## Sc6CoAl2 (space group No. 189), (10-10) surface plane, outermost layer Sc, subsurface Al
r²SCAN results
work function: 3.71 eV

## Y7Rh3 (space group No. 186), (10-10) surface plane, outermost layer Y, subsurface 2 Y
r²SCAN results
work function: 2.89 eV

## Sc2Mg2Ag2AuZn (space group No. 115), (100) surface plane, outermost layer ScMgAgAu, subsurface ScMgAgZn
r²SCAN results
work function: 3.77 eV

## Mg5Al7O16 (space group No. 10), (100) surface plane, outermost layer Mg2Al2O4, subsurface 2 O and MgAl
r²SCAN results
work function: 5.63 eV

## Nb5N6 (space group No. 193), (10-10) surface plane, outermost layer NbN2, subsurface Nb2N2
r²SCAN results
work function: 3.77 eV

## YAgSb2 (space group No. 129), (102) surface plane, outermost layer AgSb, subsurface Y
r²SCAN results
work function: 4.16 eV

## YHf2N3 (space group No. 164), (10-12) surface plane, outermost layer YHf2N3, subsurface YHf2N3
r²SCAN results
work function: 1.77 eV

## HfTi5C5 (space group No. 12), (20-1) surface plane, outermost layer Ti, subsurface HfC3
r²SCAN results
work function: 3.77 eV